First-principles data

Formula, Functional, Remark, σ of ε(+1/-1) over sites [eV]
F occupying the oxygen site in underdense a-InGaZnO4 (ρ = 5.53 g cm⁻³), DD-PBE0, "a learned potential made the glass; not checked against measurements; some of its traps are shallow in r2SCAN, and may ionise in a larger cell", 0.27